formula  symmetry  functional  B0 [GPa]
orthorhombic intermetallic Fe₅CoPd₂Pt₂  Pmm2  EAM (force field)  176